Simulation summary

compound & space group & system & functional & result \\
\hline
tetragonal strontium titanate & #140 & oxygen vacancy neighboring a magnesium dopant on a titanium site, charge 0, on the O site with 2 Ti at 1.96 Å and 4 Sr at 2.76 Å & r2SCAN meta-GGA & O Bader charge averaged over 3 atoms located 2.1 Å from the center of the defect -1.36 e; O Bader charge (one atom, 2.2 Å from the defect center) -1.36 e; O Bader charge (one atom, 3.0 Å from the defect center) -1.36 e; Sr Bader charge averaged over 4 atoms located 3.0 Å from the center of the defect 1.62 e; Ti Bader charge (one atom, 3.1 Å from the defect center) 2.19 e; O Bader charge averaged over 3 atoms located 3.3 Å from the center of the defect -1.33 e \\
monoclinic hafnium oxide & - & strontium dopant on a hafnium site neighboring an aluminum dopant on a hafnium site, charge -3 & r2SCAN meta-GGA & O Bader charge (one atom, 1.0 Å from the defect center) -1.44 e; O Bader charge (one atom, 2.1 Å from the defect center) -1.39 e; O Bader charge (one atom, 2.3 Å from the defect center) -1.41 e; O Bader charge (one atom, 2.6 Å from the defect center) -1.35 e; Hf Bader charge (one atom, 2.9 Å from the defect center) 2.61 e; Hf Bader charge (one atom, 3.0 Å from the defect center) 2.63 e \\